Simulation summary

LDA gives orthorhombic SrAl2ZrO6 (Imm2, orthorhombic) (remark: doubtful: it includes the strain energy of another functional's geometry) a ΔH_f of -3.6 eV atom⁻¹.

PBE+U predicts that orthorhombic Gd2PrRu (Pnma, orthorhombic) has a ΔH_f of -0.2 eV atom⁻¹.

LDA predicts that trigonal PbSnBr6 (P312, trigonal) has a ΔH_f of -1.0 eV atom⁻¹.

PET-OMat-S+D3(BJ) (machine-learned potential) gives tetragonal LiAlI4 (lithium tetraiodoaluminate) (I4_1md, tetragonal) a ΔH_f of -1.0 eV atom⁻¹.

PBEsol gives rhombohedral HfTiC (R3m, rhombohedral) (remark: doubtful: it includes the strain energy of another functional's geometry) a ΔH_f of -0.7 eV atom⁻¹.

WC gives a 2D slab of GeSnSe4 a ΔH_f of -0.2 eV atom⁻¹.

PET-MAD-S 1.6 (machine-learned potential) gives Pt2CuHg (Fm-3m) a ΔH_f of 0.0 eV atom⁻¹.

In experiments on CdF2 (Fm-3m), the formation enthalpy is -700.4 kJ/mol (C1 (fluorite), 298.15 K). PET-MAD-S 1.6 (machine-learned potential) gives fluorite cadmium fluoride (Fm-3m, cubic) a ΔH_f of -2.5 eV atom⁻¹.